Computed values

- Pb2MgZnSe4 (Pm, monoclinic): r²SCAN electron effective mass 0.55 m_e
- C10H12O8 (P-1, triclinic), at 3 GPa: MGGAC (remark: doubtful) electron effective mass 4.07 m_e
- AgAlTe2 (Pna2_1, orthorhombic): HSE electron effective mass 0.14 m_e
- Cs2Te5 (C2/m, monoclinic): LDA electron effective mass 0.29 m_e
- SnS2 (R-3m, rhombohedral), +1.5% biaxial strain in the (10-10) plane, other dimensions held: r2SCAN+D3(BJ) electron effective mass 0.54 m_e
- Pb4SSe2Te (Imma, orthorhombic), Imma order with 62% unlike pairs: HLE16 electron effective mass 0.23 m_e
- Sr3Y2MoO9 (P-3m1): GGA-PBEsol electron effective mass 0.78 m_e
- Kr (Fm-3m, cubic): HISS electron effective mass 0.52 m_e [experiment: Kr (solid, Fm-3m): electron mass = 0.5 m_e (from Wannier series of methyl iodide impurity, impurity absorption spectra)]
- Hf4Pd4TlInSb2 (I-4): r²SCAN (remark: doubtful) electron effective mass 0.52 m_e
- YInAl2N4 (C2/m): mBJ electron effective mass 0.59 m_e
- Cs3H2F (Cmmm): WC electron effective mass 0.43 m_e
- C14H8O2 (P2_1/c, monoclinic), at 0.5 GPa: r²SCAN electron effective mass 2.94 m_e
- AlB3N4 (Imm2, orthorhombic): r2SCAN+D3(BJ) electron effective mass 0.70 m_e
- Cs2AuP (Cmcm, orthorhombic): MS2 electron effective mass 0.43 m_e
- Sr2CoGa2O6 (C2/m, monoclinic): OFR2 electron effective mass 0.37 m_e
- C5FeO5 (C2/c, monoclinic), -2% biaxial strain in the (001) plane: rVV10 (remark: doubtful) electron effective mass 4.96 m_e
- CdPb4Se3Te2 (Cm, monoclinic): r²SCAN electron effective mass 0.17 m_e
- oxammite (C2H10N2O5), +1.6% biaxial strain in the (100) plane: r2SCAN+D3(BJ) electron effective mass 1.79 m_e
- tetragonal rutile SnO2, +3% biaxial strain in the (100) plane: r2SCAN+rVV10 electron effective mass 0.19 m_e [experiment: unstrained SnO2 (P42/mnm): electron mass = 0.3 m_e (density-of-states)]
- CH4P2O (P-42_1m, tetragonal), at 3 GPa: HISS (remark: doubtful) electron effective mass 0.95 m_e
- SnGeO4 (Cm): r²SCAN (remark: doubtful: two programs disagree under PBEsol) electron effective mass 0.24 m_e
- Ca2Cu2ZnO2S2 (I4/mmm), +3% biaxial strain in the (100) plane: GGA-PBEsol electron effective mass 0.20 m_e
- α-B, +2.4% biaxial strain in the (11-20) plane, other dimensions held: GGA-PBEsol electron effective mass 0.61 m_e [experiment: unstrained B (β-rhombohedral, R-3m): electron mass = 4.5 m_e]
- C6H5PO3 (P2_1/m, monoclinic), at 1 GPa: LDA electron effective mass 2.49 m_e
- CsZnCoH6 (P312, trigonal): TASK electron effective mass 0.84 m_e
- CsNaO8BrCl (R3m, rhombohedral): r²SCAN electron effective mass 0.98 m_e
- C4H3Cl2NS (P2_1/c, monoclinic), at 6 GPa: r2SCAN+D3(BJ) electron effective mass 1.17 m_e
- Ga2Al3BAs6 (Cm, monoclinic): EV93 electron effective mass 0.20 m_e
- InAlSb2 (P3m1, trigonal): AK13 electron effective mass 0.10 m_e
- pyrite-type TiO2 (Pa-3): M06-SX electron effective mass 0.76 m_e [experiment: TiO2 (anatase, I41/amd): electron mass = 1 m_e (approximate)]
- C18H12P4 (P-1, triclinic), at 2 GPa: rVV10 electron effective mass 0.45 m_e
- K6Fe2O5 (Cm, monoclinic): GGA-PBEsol (remark: doubtful) electron effective mass 1.84 m_e